{"formula": "MgCuAgI4", "sg": "Aem2", "xc": "PET-OMat-S (machine-learned potential)", "transverse sound velocity vt of the polycrystalline aggregate [km s⁻¹]": 1.208, "ΘD (elastic) [K]": 121.2}
{"formula": "CrB-type YGe", "xc": "HSE06 hybrid DFT", "transverse sound velocity vt of the polycrystalline aggregate [km s⁻¹]": 3.203, "ΘD (elastic) [K]": 372.5}
{"formula": "trigonal Ga3Al3P4As2", "sg": "P3m1", "xc": "DFT (PBEsol)", "transverse sound velocity vt of the polycrystalline aggregate [km s⁻¹]": 3.542, "ΘD (elastic) [K]": 424.1}
{"formula": "orthorhombic K4Mg2SnSi", "sg": "Amm2", "xc": "r2SCAN meta-GGA", "transverse sound velocity vt of the polycrystalline aggregate [km s⁻¹]": 2.141, "ΘD (elastic) [K]": 212.8}
{"formula": "triclinic Ba2SrCaSe3S", "sg": "P1", "xc": "SevenNet-l3i5 (machine-learned potential)", "transverse sound velocity vt of the polycrystalline aggregate [km s⁻¹]": 2.152, "ΘD (elastic) [K]": 224.7}
{"formula": "tetragonal TaIrNi2", "sg": "P4/mmm", "case": "lattice fixed to that of TaCoNi2", "xc": "DFT (PBEsol)", "transverse sound velocity vt of the polycrystalline aggregate [km s⁻¹]": 3.234, "ΘD (elastic) [K]": 473.6}
{"formula": "Sc2AsSb", "sg": "P4/mmm", "xc": "DFT (PBEsol)", "transverse sound velocity vt of the polycrystalline aggregate [km s⁻¹]": 2.928, "ΘD (elastic) [K]": 344.4}
{"formula": "Ga4Al3N4As3", "sg": "Imm2", "xc": "r2SCAN meta-GGA", "transverse sound velocity vt of the polycrystalline aggregate [km s⁻¹]": 3.759, "ΘD (elastic) [K]": 504.2}
{"formula": "cubic Mn2GaS4", "sg": "Fd-3m", "xc": "DFT (PBEsol)", "remark": "not the ground state", "transverse sound velocity vt of the polycrystalline aggregate [km s⁻¹]": 2.486, "ΘD (elastic) [K]": 299.3}
{"formula": "orthorhombic ordered W0.5Mo0.5Pt", "sg": "Cmmm", "xc": "r2SCAN meta-GGA", "transverse sound velocity vt of the polycrystalline aggregate [km s⁻¹]": 2.906, "ΘD (elastic) [K]": 388.8}
{"formula": "orthorhombic Zr3Co3Zn2Hg", "sg": "Ama2", "case": "Pm configuration, 67% heteroatomic pairs", "xc": "MACE-MPA-0 (machine-learned potential)", "transverse sound velocity vt of the polycrystalline aggregate [km s⁻¹]": 2.179, "ΘD (elastic) [K]": 287.5}
{"formula": "SrScAgTe3", "sg": "Cmcm", "xc": "DFT (PBEsol)", "transverse sound velocity vt of the polycrystalline aggregate [km s⁻¹]": 1.805, "ΘD (elastic) [K]": 197.9}
{"formula": "orthorhombic ZrRhPdCu", "sg": "Pmmm", "xc": "r2SCAN meta-GGA", "transverse sound velocity vt of the polycrystalline aggregate [km s⁻¹]": 2.892, "ΘD (elastic) [K]": 389.3}
{"formula": "tetragonal Fe5CoRh2", "sg": "P4/mmm", "xc": "MACE-MPA-0 (machine-learned potential)", "transverse sound velocity vt of the polycrystalline aggregate [km s⁻¹]": 3.116, "ΘD (elastic) [K]": 444.3}
{"formula": "tetragonal VFe2Ni5", "sg": "I4/mmm", "xc": "DFT (PBEsol)", "remark": "doubtful", "transverse sound velocity vt of the polycrystalline aggregate [km s⁻¹]": 3.481, "ΘD (elastic) [K]": 523.0}
{"formula": "U", "sg": "Cmcm", "xc": "PBEsol+SOC", "transverse sound velocity vt of the polycrystalline aggregate [km s⁻¹]": 2.489, "ΘD (elastic) [K]": 304.8, "experimental value": "transverse speed of sound = 2.02 km/s, Debye temperature = 160 K (295 K)"}
{"formula": "orthorhombic Li3CuI4", "sg": "Amm2", "xc": "DFT (PBEsol)", "transverse sound velocity vt of the polycrystalline aggregate [km s⁻¹]": 1.230, "ΘD (elastic) [K]": 132.7}
{"formula": "triclinic Ag3AuSb4Te4", "sg": "P-1", "case": "P-1 configuration, 50% heteroatomic pairs", "xc": "PET-OMat-S (machine-learned potential)", "transverse sound velocity vt of the polycrystalline aggregate [km s⁻¹]": 1.358, "ΘD (elastic) [K]": 146.4}
{"formula": "orthorhombic TaIr", "sg": "Cmcm", "xc": "HSE03", "transverse sound velocity vt of the polycrystalline aggregate [km s⁻¹]": 2.478, "ΘD (elastic) [K]": 325.4}
{"formula": "UAsSe", "sg": "I4/mmm", "xc": "DFT (PBEsol)", "transverse sound velocity vt of the polycrystalline aggregate [km s⁻¹]": 2.269, "ΘD (elastic) [K]": 273.1}
{"formula": "orthorhombic MgCdHgSe3", "sg": "C2221", "xc": "DFT (PBEsol)", "transverse sound velocity vt of the polycrystalline aggregate [km s⁻¹]": 1.606, "ΘD (elastic) [K]": 177.9}
{"formula": "orthorhombic ordered MgP0.5As1.5", "sg": "Cmc21", "xc": "DFT (PBEsol)", "transverse sound velocity vt of the polycrystalline aggregate [km s⁻¹]": 2.233, "ΘD (elastic) [K]": 258.3}
{"formula": "monoclinic CuGaSTe", "sg": "Cc", "xc": "HSE06 hybrid DFT", "transverse sound velocity vt of the polycrystalline aggregate [km s⁻¹]": 2.438, "ΘD (elastic) [K]": 284.8}
{"formula": "tetragonal Sc2MnIr2NiAl2", "sg": "P-4m2", "xc": "r2SCAN meta-GGA", "remark": "doubtful", "transverse sound velocity vt of the polycrystalline aggregate [km s⁻¹]": 2.603, "ΘD (elastic) [K]": 352.3}